a-In-Ga-O (cation ratio In:Ga = 1:5), O atom (bonded to 1 In and 2 Ga at 1.87 to 2.13 Å), non-defective cell, melt-quench realization 8 by LAK on r²SCAN geometries (remark: such values missed their lab check; a learned potential made the glass) → ¹⁷O C_Q 4.96 MHz
the gas-phase protolysis RuCl4 + HN(CH3)2 → Ru(N(CH3)2)Cl3 + HCl by PW6B95-D3(BJ)//ωB97X-D3(BJ) (remark: the same calculation in ωB97M-V missed its lab check on activation energies; a ground state's spin is unsure) → activation enthalpy ΔH‡ at 298 K for the singlet pathway from isolated reactants 13.7 kJ/mol
InN (space group P6_3mc) doped with 4.5×10²⁰ cm⁻³ of Sn replacing 1.39% of the In atoms, neutral dopants in a periodic supercell, undoped r2SCAN lattice parameters, without SOC by r2SCAN (remark: not checked against measurements) → Fermi energy measured from the bottom of the conduction band for rigid filling of the undoped host bands with as many electrons 1.253 eV, rigid-band DOS at EF of the host at the same n-type carrier concentration 1.1e+21 per eV per cm³
a-In-Zn-O (cation ratio In:Zn = 2:1), O atom (bonded to 3 In and 1 Zn; 3.25 Å from the defect) at interstitial H (charge +1; as a hydroxyl; nearest metals Zn at 2.4 Å, In at 2.6 Å, In at 2.7 Å, In at 2.7 Å and Zn at 3.0 Å) by r2SCAN (remark: such values missed their lab check; a learned potential made the glass; includes a lasting rearrangement of the glass) → ¹⁷O C_Q 1.72 MHz, asymmetry parameter of the nuclear quadrupole interaction 0.71
hydroxyl-terminated monoclinic HfO2(-111) with 2.3 terminal and 2.3 bridged OH per nm², band of the antisymmetric C-H stretch of CH3 bonded to S (2 modes per cell) at the reacting site after the step OH* + MeSO3H → O3SMe* + H2O, lateral cell size 1.3 nm² by rev-vdW-DF2 (remark: such values missed their lab check in r2SCAN+rVV10; the product may have lower forms) → intensity-weighted mean harmonic frequency 3074 cm⁻¹
In-doped polar orthorhombic HfO2 (Pca2₁) with In on 6.25% of cation sites and charge-compensating vacancies on 1.56% of O sites, biaxially strained (+2%) (111) film, single Hf30In2O63 SQS, coherent polarization reversal, O-crossing path through Pbcm (cation planes traversed) by LDA (remark: the same calculation in r2SCAN+rVV10 missed its lab check; real films switch at far lower fields) → forward-switching intrinsic Ec, from the steepest gradient of the energy–polarization path 20.0 MV/cm, ideal coercive field from the steepest point of the switching energy profile, backward 21.1 MV/cm
one Co interstitial in phosphorus-doped silica glass with one P per eight Si, 0 charge state, average over supercells by r2SCAN (remark: the glass is a bond-switching model) → atoms-in-molecules charge of Co at the migration TS 0.88 e, total magnetic moment at the transition state of migration 3 μB, nearest-neighbor distance of Co at the transition state of migration 1.93 Å, transition-state strain energy of the glass matrix for migration 5.66 eV
the reaction Cu(P(CH3)3)(acac)(g) + 7/2 O3(g) → Cu(s) + CH3C(O)CHCO(g) + P(CH3)3(g) + CO2(g) + 7/2 O2(g) + 3/2 H2O(g), acac: acetylacetonate by CCSD(T) with measured sublimation enthalpies → enthalpy change of the reaction at 298 K -11.51 eV
orthorhombic Hf0.5Zr0.5O2(100) on amorphous SiO2, Si atom (bonded to 4 O at 1.59 to 1.65 Å; 1.7 Å from the defect's centre; 0.3 Å into the amorphous SiO2 from the interface) at an O vacancy (charge +2; 1.9 Å into the amorphous SiO2 from the interface) in a stack by PBEsol ΔSCF on HSE06 geometries (remark: atoms' shifts narrowly missed their lab check; one small model of the interface; the alloy is an ordered stand-in; includes a wider rearrangement of the stack; atoms move off their sites; the defect has rebonded away from its first site; the frozen core made Si's shifts 12% too large in test molecules) → ΔEB(Si 2p) relative to the same atom in the defect-free system -0.35 eV, Si 2p initial-state shift referenced to the same atom without the defect -0.28 eV, final-state contribution to the Si 2p core-level shift relative to the same atom without the defect -0.07 eV
GeSe2 with an amorphous structure, reaction Ge-Se + H2S → Ge-SH + H-Se of one molecule with one Ge-Se bond, at one 2.39 Å bond picked as typical, with the attacked Ge bonded to 4 Se, and the leaving Se to 1 Se and 1 Ge at an angle of 102° to the bond by r²SCAN on r²SCAN+rVV10 geometries (remark: barely checked against measurements; a learned potential made the glass; probably about 0.2 eV too low, to judge by coupled cluster on molecules; the highest of 3 saddles; includes a lasting rearrangement of the glass) → E(TS) − E(free molecule) − E(empty glass) 1.72 eV
glassy InGaZnO4, In atom (neighbours O at 2.05, 2.12, 2.23 and 2.29 Å; nearest metal Zn at 3.17 Å; 3.93 Å from the defect) at an O vacancy holding one H (charge 0; as H on metal; the missing O was bonded to 3 In; nearest metals In at 2.0 Å, In at 2.2 Å, In at 2.3 Å, Zn at 3.1 Å and In at 3.1 Å) by HSE06 on r²SCAN geometries (remark: a learned potential made the glass; the structure isn't a minimum in HSE06; it may ionize in a larger cell; this form is never the stable one in HSE06) → atomic s spin population ρs in the PAW sphere 0.028 electrons, l = 1 projected spin population in the atom's PAW augmentation sphere 0.020 electrons, d-orbital spin population in the atom's PAW sphere 0.007 electrons
NH2NH adsorbed on Mo(110) already carrying 5.3 I adatoms per square nanometre, simulation cell of 1.12 nm² in the surface plane by rev-vdW-DF2 (remark: this method missed its lab check on clean surfaces) → formation energy with NH3(g) and H2(g) as reference states 0.19 eV, change in adsorption energy relative to the clean surface (positive = weaker binding) 0.57 eV